{"formula": "Si–Si bond oxidation by H2O2 in the presence of HCl in water (SiH(OH)2-SiH3 cluster model of Si)", "case": "1 mol dm⁻³ preassociated etchant, 3 further water molecules treated explicitly, oxidation in more than one elementary step", "xc": "PBE0-D3(BJ)/SMD//B3LYP-D4", "remark": "this method missed its lab check; the change with temperature is unreliable", "log10 k (Eyring, per bond, k in s⁻¹, 80 °C, 1 M preassociated etchant)": 0.2}
{"formula": "aqueous cleavage of the Si-O bond of Si-OH at a corner of the cube Si8O12, whose other corners bear H (a cluster model of SiO2) by F⁻", "case": "associative pathway, 3 additional explicit waters, etchant concentration 1 mol/L", "xc": "r2SCAN-D4/SMD//B3LYP-D4", "remark": "this method missed its lab check; the change with temperature is unreliable", "decadic logarithm of the Eyring–Polanyi rate per bond in s⁻¹ at 80 °C with etchant at 1 mol dm⁻³": -3.6}
{"formula": "aqueous H2O2 oxidizing the Si-Si bond of the silicon model cluster SiH3-SiH3", "case": "no further explicit waters, etchant at 1 mol/L, one-step oxidation", "xc": "ωB97M-V/C-PCM//B3LYP-D4", "remark": "this method missed its lab check; the change with temperature is unreliable", "decadic logarithm of the Eyring–Polanyi rate per bond in s⁻¹ at 80 °C with etchant at 1 mol dm⁻³": -13.5}
{"formula": "Si-N bond breaking in silicon nitride (modeled by the cluster Si(NH2)(OH)2-NH2) by an aqueous etchant of HF plus HCl", "case": "associative route in 1 M pre-associated etchant with 3 extra explicit solvent waters", "xc": "PBE0-D3(BJ)/SMD//B3LYP-D4", "remark": "this method missed its lab check; the change with temperature is unreliable; ωB97M-V's Si-N barriers are far below those from measured etch rates", "log10 k (Eyring, per bond, k in s⁻¹, 80 °C, 1 M preassociated etchant)": 6.9}
{"formula": "Ga–N bond cleavage in GaCl2(H2O)-NHGa(OH)2(H2O) (a cluster model of GaN) by OH⁻ in aqueous solution", "case": "microsolvated by 3 additional H2O, c(etchant) = 1 mol/L, bond hydrolysis", "xc": "PBE0-D3(BJ)/SMD//B3LYP-D4", "remark": "this method missed its lab check; the change with temperature is unreliable; the metal has fewer neighbors than in many solids, so may react far more easily than its film; the metal may hold too few waters; ωB97M-V's barriers on metals are below measured ones; forms with a further bridge, which can be much lower, were left out", "decadic logarithm of the Eyring–Polanyi rate per bond in s⁻¹ at 80 °C with etchant at 1 mol dm⁻³": 3.3}
{"formula": "HF-mediated Ge–O bond scission in the SiGe model cluster GeH(SiH3)2-OH in water", "case": "associative pathway, 3 additional explicit waters, etchant concentration 1 mol/L", "xc": "r2SCAN-D4/SMD//B3LYP-D4", "remark": "this method missed its lab check; the change with temperature is unreliable", "decadic logarithm of the Eyring–Polanyi rate per bond in s⁻¹ at 80 °C with etchant at 1 mol dm⁻³": 3.7}
{"formula": "the aqueous cleavage of the Mo-O bond of MoO2(OH)-OMoO2OH (a cluster model of MoO3) by H3PO4", "case": "no further explicit waters, etchant at 1 mol/L, a path on which the metal first binds the new group", "xc": "ωB97M-V/C-PCM//B3LYP-D4", "remark": "this method missed its lab check; the change with temperature is unreliable; the metal has fewer neighbors than in many solids, so may react far more easily than its film; the metal may hold too few waters; ωB97M-V's barriers on metals are below measured ones; forms with a further bridge, which can be much lower, were left out", "decadic logarithm of the Eyring–Polanyi rate per bond in s⁻¹ at 80 °C with etchant at 1 mol dm⁻³": 6.3, "decadic logarithm of the Eyring–Polanyi rate per bond in s⁻¹ at 160 °C with etchant at 1 mol dm⁻³": 6.3}
{"formula": "oxidation of the Si-C linkage of the cluster Si(OH)F2-CH3, modelling a low-dielectric-constant organosilicate, by aqueous H2O2 in the presence of F⁻", "case": "1 mol dm⁻³ preassociated etchant, 3 further water molecules treated explicitly, oxidation in more than one elementary step", "xc": "r2SCAN-D4/SMD//B3LYP-D4", "remark": "this method missed its lab check; the change with temperature is unreliable", "log10 k (Eyring, per bond, k in s⁻¹, 80 °C, 1 M preassociated etchant)": 1.1}